Compound & Symmetry & System & Functional & Remark & Result \\
\hline
amorphous InGaZnO4 (a-InGaZnO4) & - & Zn atom (neighbours O at 1.84, 1.87 and 1.96 Å; nearest metal Ga at 3.05 Å; 2.42 Å from the defect) at an O vacancy (charge +2; the missing O was bonded to 2 In and 1 Zn; nearest metals In at 1.9 Å, In at 2.3 Å, Zn at 2.4 Å, Ga at 3.4 Å and Ga at 3.5 Å) & r²SCAN & not checked against measurements; a learned potential made the glass; includes a lasting rearrangement of the glass; without the cell's charged background, about 0.2 eV higher per unit of positive charge; with the core hole its sign may differ & initial-state ΔBE(Zn 1s) vs. the Zn mean in the defect-free film 0.81 eV; initial-state contribution to the Zn 1s binding energy shift, referenced to the same atom with no defect present 1.23 eV \\
amorphous oxide with a metal composition of In:Ga:Zn = 1:1:4 & - & Zn atom (bonded to 4 O; 3.97 Å from the defect) at interstitial H (charge +1; as a hydroxyl; nearest metals Zn at 2.5 Å, Zn at 2.5 Å, Zn at 2.6 Å, Zn at 2.7 Å and Ga at 3.2 Å) & r²SCAN & such values missed their lab check; a learned potential made the glass & C_Q (e²qQ/h) of ⁶⁷Zn -19.4 MHz; electric field gradient asymmetry parameter 0.78 \\
gaseous Ir(MeCp)(cod) & - & name: (1,5-cyclooctadiene)(methylcyclopentadienyl)iridium & B2GP-PLYP-D3(BJ)//ωB97X-D3(BJ) & not checked against measurements & ionisation energy (vertical) 7.06 eV; adiabatic IP 6.66 eV \\
thermal ALD of Rh on Rh(111) using Rh(CH2CHCH2)(CO)2 and O2 & - & doses: 10 Pa for 2 s then 100 Pa for 10 s, with 5 s purges & a mean-field microkinetic model on optB88-vdW//rev-vdW-DF2 (worse than guessing on published processes) & this model missed its lab check; the model has no sink for the precursor's carbon, so any that stays limits growth; no growth of Rh, with solid C favoured; that may be false, as this functional puts deposition too far uphill & net Rh atom uptake per ALD cycle at 100 °C 0.00 atoms/nm² \\
the gas-phase silylation WOF4 + SiH4 → WO(SiH3)F3 + HF & - & - & ωB97M-V//ωB97X-D3(BJ) (ωB97X-V for some structures) & not checked against measurements & activation enthalpy ΔH‡ at 298 K for the singlet pathway from isolated reactants 192.8 kJ mol⁻¹ \\
gas-phase reaction Ti(C5Me5)(OMe)3 → Ti(C5Me5)H(OMe)2 + HCHO & - & - & transition-state theory on ωB97M(2)//PBE0-D3(BJ) & not checked against measurements & log10 of the high-pressure-limit rate constant in s⁻¹ at 200 °C -12.9; log10 of the high-pressure-limit rate constant in s⁻¹ at 300 °C -8.4; log10 of the high-pressure-limit rate constant in s⁻¹ at 400 °C -5.2 \\
Mo(110) with a terrace Cl density of 3.6 per nm² & - & etch step *MoCl3 + *Cl → MoCl4(g) (the Mo is an adatom, and takes Cl from the terrace), 1.12 nm^2 surface supercell & r2SCAN+rVV10 & not checked against measurements & Ea 0.65 eV \\
α-MoTe2 & - & nitrogen substituting for tellurium, dopant-favourable growth limit, (Δμ_N, Δμ_Te) = (-1.03, -0.35) eV with respect to the elements & r2SCAN+rVV10 with HSE06 band edges & not checked against measurements & defect formation energy of the 0 charge state for EF at the valence band edge 1.88 eV; defect formation energy of the -1 charge state for EF at the valence band edge 2.23 eV; midgap formation energy 1.63 eV \\
monoclinic HfO2 & P21/c & Cd on Hf's site, net spin 0 μB at charge 0 and 1 μB at charge -1 & HISS & a lower electronic state was found; one charge is never the lowest (negative U); from an extrapolated curve; such values missed their lab check & reorganisation energy λ for q = -1, starting at the q = 0 equilibrium geometry 4.76 eV \\
antipolar orthorhombic Pbca Hf0.5Zr0.5O2 with a gallium cation fraction of 6.25% and a compensating oxygen-vacancy concentration of 1.56% of O sites & - & epitaxially strained to the (111) plane of the polar phase at 0% biaxial strain, in its own lowest-energy orientation, single Hf15Zr15Ga2O63 SQS & GGA-PBEsol & not checked against measurements & pseudocubic lattice parameter, shortest axis 4.995 angstrom; intermediate-length cell edge in the pseudocubic setting 5.062 angstrom; long-axis lattice parameter of the pseudocubic cell 5.218 angstrom \\
gaseous HfEt(NMe2) & - & name: (dimethylamido)(ethyl)hafnium & ωB97M-V//ωB97X-D3(BJ) & not checked against measurements; the spin-orbit correction may lower a closed shell slightly too much; more diffuse functions might bind the anion more & AEA 0.11 eV \\
Ir(111) (clean surface) & - & O atom (bonded to C, and to Ir of the surface) of intact adsorbed HCOOH, surface concentration Γ = 0.98 nm⁻² & r2SCAN+rVV10 & - & bond length d(O-C) 1.23 angstrom; r(O_ads–Ir_surf) 2.16 angstrom; vertical position with respect to the top non-H surface atom prior to adsorption 2.2 angstrom \\
Ru(hfac)(CO)2 adsorbed on Ru(0001) & - & hfac: hexafluoroacetylacetonate & optB88-vdW//rev-vdW-DF2 & the same calculation in rev-vdW-DF2 missed its lab check & formation energy referenced to solid Ru and gas-phase CH4, H2O, HF and H2 9.92 eV \\
the gas-phase reaction RuCl3 → RuCl2 + Cl & - & - & a collision-limit estimate on ωB97M-V//PBE0-D3(BJ) with Lindemann falloff & not checked against measurements; spin-orbit coupling is treated only roughly & common logarithm of an upper bound to k in s⁻¹ at 300 °C, N2 bath gas at 100 Pa -8.0 \\
CaHfO3 perovskite & - & epitaxial (001) film, -3% in-plane biaxial strain, P21/m symmetry, axes apc ≤ bpc & r2SCAN+rVV10 & this method missed its lab check; r2SCAN+rVV10 missed a lab check of how strain shifts anatase's soft mode & soft-mode wavenumber along a 216 cm-1; soft TO mode frequency for E ∥ b 81 cm-1; frequency of the c-polarised soft phonon 112 cm-1; soft-mode share of the a-axis lattice permittivity 0.11; Δε_soft/ε_ion along b 0.16; relative weight of the soft mode in the phonon part of the permittivity (E ∥ c) 0.21 \\
the reaction Al(Cp)* → Al* + (Cp)* on Al/Ni-terminated NiAl(110) & - & - & rev-vdW-DF2 & this method missed its lab check & transition-state energy relative to the adsorbed reactant 1.65 eV; ETS − E(gas-phase reactant) -0.70 eV \\
I in place of one Ta atom 0.8 Å below the Si-terminated TaSi2(10-12) surface & - & I relaxes off the site & BEEF-vdW on rescaled rev-vdW-DF2 geometries & the same calculation in rev-vdW-DF2 missed its lab check on pure metals; a host atom moved far off its site & I-for-Ta substitutional energy with μ(I) = E(HI, gas) − ½E(H2, gas) and μ(Ta) = E(solid Ta) per atom 0.80 eV \\
amorphous Ga-Zn oxide (Ga:Zn = 1:2) & - & O atom (of a hydroxyl; neighbours Zn at 2.00 Å (which has 4 O), Zn at 2.06 Å (4 O), Zn at 2.08 Å (4 O); H at 0.970 Å; 0.97 Å from the defect) at interstitial H (charge -1; as a hydroxyl; nearest metals Zn at 2.4 Å, Ga at 2.5 Å, Zn at 2.5 Å, Zn at 2.5 Å and Ga at 3.0 Å) & HSE06 on r2SCAN geometries & such values missed their lab check; a learned potential made the glass; metals trap two of the electrons, and in HSE06 such forms are almost never as stable as charge +1 & ¹⁷O quadrupole coupling constant (C_Q) -6.31 MHz; electric field gradient asymmetry parameter 0.33 \\
4H-SiC & No. 186 & pair made of the silicon vacancy and phosphorus substituting for carbon, Si on h and C on k, m = 0 μB at charge -1, m = 1 μB at charge -2, q = -2 in a metastable configuration & HISS & the same atoms are lower as another defect; a lower electronic state was found; such barriers missed their lab check, and real ones can be far lower & classical electron trapping barrier from configuration-coordinate potential energy curves, defect charge -1 before capture 0.01 eV; non-radiative electron-capture barrier by Marcus theory, starting from charge state -1 0.00 eV \\
wurtzite-type AlN with scandium substituted on 16.7% of the cation sites & - & stress-free, single Al40Sc8N48 special quasirandom structure, lowest-barrier path found without constraints for polarization reversal in 48 formula units & r²SCAN & not checked against measurements & switching barrier Eb 74.0 meV per formula unit \\
polar orthorhombic (Pca21) HfO2 with Mg on 6.25% of the cation sites and compensating vacancies on 3.12% of the O sites & - & stress-free, one quasi-random Hf30Mg2O62 cell, uniform polarization reversal through the tetragonal structure & GGA-PBEsol & not checked against measurements; the tetragonal structure is distorted & switching barrier Eb 44.9 meV per formula unit; energy of the polarization-reversed state with respect to the starting state, for a fixed dopant arrangement 2.5 meV per formula unit; half of the polarisation reversal 2P_s along the c-axis 47.0 μC cm⁻² \\
ZnTe & - & silicon substituting for zinc & HSE06 & - & maximum stable charge state, q_max 2 e \\
amorphous TiO2 surface bearing 4.1 OH groups per nm² & - & reaction TiCl4 → TiCl3* + Cl*, A = 1.46 nm², P = 10 Pa & transition-state theory on HSE06-D3(BJ)//r2SCAN+rVV10 & r2SCAN+rVV10 missed its lab check on sticking probabilities; one patch of a glass that a learned potential made; the adsorbed molecule has a nearly broken bond; with estimated vibrations & log10 k_fwd (k_fwd in s⁻¹, adsorbed reactant) at 250 °C 7.1 \\
CoSi2 & - & (331) surface, fluorite structure, unreconstructed, terrace ending in a whole Si-Co-Si layer, vicinal to (111), second lowest-energy edge termination in PBEsol at midway chemical potentials, whose least coordinated atom is Si with 4 neighbours, with 1 more Si atom per period than the crystal and its terraces would have & LDA on rescaled PBEsol geometries & not checked against measurements & WF 5.40 eV \\